First-principles data

- gas-phase dissociative electron attachment e⁻ + Zn(EtCp) → Zn + EtCp⁻: B2GP-PLYP-D3(BJ)//ωB97X-D3(BJ) (remark: not checked against measurements) E_th (thermochemical, 0 K) -1.08 eV
- gas-phase dissociative electron attachment e⁻ + SnH2Me → SnH2 + CH3⁻: CCSD(T)//ωB97X-D3(BJ) (remark: not checked against measurements) E_th (thermochemical, 0 K) 1.64 eV
- gas-phase ion-pair formation e⁻ + Cu(hfac) → Cu⁺ + hfac⁻ + e⁻, hfac: hexafluoroacetylacetonato: ωB97M-V//ωB97X-D3(BJ) (remark: not checked against measurements) E_th (thermochemical, 0 K) 7.46 eV
- gas-phase dissociative ionization e⁻ + MoCl2(NCMe) → MoCl(NCMe)⁺ + Cl + 2 e⁻, NCMe: acetonitrile: r2SCAN-D4//ωB97X-D3(BJ) (remark: not checked against measurements) E_th (thermochemical, 0 K) 11.23 eV
- gas-phase ion-pair formation e⁻ + IrMeCl → IrMe⁺ + Cl⁻ + e⁻: B2GP-PLYP-D3(BJ)//ωB97X-D3(BJ) (remark: not checked against measurements; a ground state's spin is unsure) E_th (thermochemical, 0 K) 8.12 eV
- the gas-phase ion-pair formation e⁻ + GeS → Ge⁺ + S⁻ + e⁻: PBE0-D3(BJ)//ωB97X-D3(BJ) (remark: not checked against measurements) E_th (thermochemical, 0 K) 11.31 eV
- electron-induced loss of a singly charged fluorine cation from gas-phase ReF3 leaving neutral ReF2 and 2 free electrons: B2GP-PLYP-D3(BJ)//ωB97X-D3(BJ) (remark: not checked against measurements) E_th (thermochemical, 0 K) 22.07 eV
- reaction HOCH2CH2OH(g) + e⁻ → HOCH2CH2O(g) + H⁻(g), parent molecule: ethylene glycol: B2GP-PLYP-D3(BJ)//ωB97X-D3(BJ) (remark: not checked against measurements) E_th (thermochemical, 0 K) 3.86 eV
- EI fragmentation Zr(OH)3 + e⁻ → [OH]⁺ + Zr(OH)2 + 2e⁻ (gas phase): r2SCAN-D4//ωB97X-D3(BJ) (remark: not checked against measurements; a ground state's spin is unsure) E_th (thermochemical, 0 K) 18.58 eV
- the gas-phase dissociative ionization e⁻ + GeMe2(iPr) → GeMe2⁺ + iPr + 2 e⁻: r2SCAN-D4//ωB97X-D3(BJ) (remark: not checked against measurements) E_th (thermochemical, 0 K) 9.44 eV
- gas-phase ion-pair formation e⁻ + GeMe2(OMe)2 → GeMe2(OMe)⁺ + OCH3⁻ + e⁻: ωB97M-V//ωB97X-D3(BJ) (remark: not checked against measurements) E_th (thermochemical, 0 K) 8.83 eV
- gas-phase electron-impact dissociative ionization e + MoO2Br2 → MoO2Br⁺ + Br + 2e: ωB97M-V//ωB97X-D3(BJ) (remark: not checked against measurements) E_th (thermochemical, 0 K) 12.71 eV
- the gas-phase dissociative electron attachment e⁻ + MePO3H2 → CH2P(O)(OH)2⁻ + H, parent molecule: methylphosphonic acid: B2GP-PLYP-D3(BJ)//ωB97X-D3(BJ) (remark: not checked against measurements) E_th (thermochemical, 0 K) 2.55 eV
- gas-phase ion-pair formation e⁻ + MoOCl(OMe) → MoO(OMe)⁺ + Cl⁻ + e⁻: ωB97M-V//ωB97X-D3(BJ) (remark: not checked against measurements) E_th (thermochemical, 0 K) 8.37 eV
- gas-phase dissociative electron attachment e⁻ + ZnEt(SH) → Zn(SH)⁻ + C2H5: CCSD(T)//ωB97X-D3(BJ) (remark: not checked against measurements) E_th (thermochemical, 0 K) 1.23 eV
- EI fragmentation SiH2(C2H4) + e⁻ → [C2H4]⁺ + SiH2 + 2e⁻ (gas phase): ωB97M-V//ωB97X-D3(BJ) (remark: not checked against measurements) E_th (thermochemical, 0 K) 12.12 eV
- gas-phase electron-impact dissociative ionization e + SeO2Cl → SeOCl⁺ + O + 2e: PBE0-D3(BJ)//ωB97X-D3(BJ) (remark: not checked against measurements) E_th (thermochemical, 0 K) 12.02 eV
- gas-phase dissociative electron attachment e⁻ + ZrEtCl3 → ZrEtCl2⁻ (rearranged) + Cl: r2SCAN-D4//ωB97X-D3(BJ) (remark: not checked against measurements; a ground state's spin is unsure) E_th (thermochemical, 0 K) 4.19 eV
- the gas-phase dissociative electron attachment e⁻ + SbH2(iPr) → SbH(iPr) + H⁻: ωB97M-V//ωB97X-D3(BJ) (remark: not checked against measurements) E_th (thermochemical, 0 K) 2.02 eV
- the gas-phase dissociative ionization e⁻ + TiCp → Ti⁺ + Cp + 2 e⁻: r2SCAN-D4//ωB97X-D3(BJ) (remark: not checked against measurements; a ground state's spin is unsure) E_th (thermochemical, 0 K) 10.18 eV
- gas-phase ion-pair formation e⁻ + Te(iPr)2 → Te(iPr)⁻ + iPr⁺ + e⁻: CCSD(T)//ωB97X-D3(BJ) (remark: not checked against measurements) E_th (thermochemical, 0 K) 7.73 eV
- gas-phase dissociative ionization e⁻ + AlMe2(NMe3) → AlMe(NMe3) + CH3⁺ + 2 e⁻: r2SCAN-D4//ωB97X-D3(BJ) (remark: not checked against measurements) E_th (thermochemical, 0 K) 12.57 eV
- gas-phase dissociative ionization e⁻ + InMe(nPr) → InMe⁺ + nPr + 2 e⁻: PBE0-D3(BJ)//ωB97X-D3(BJ) (remark: not checked against measurements) E_th (thermochemical, 0 K) 8.21 eV
- gas-phase electron-impact dissociative ionization e + BHFCl → BFCl⁺ + H + 2e: ωB97M-V//ωB97X-D3(BJ) (remark: not checked against measurements) E_th (thermochemical, 0 K) 12.30 eV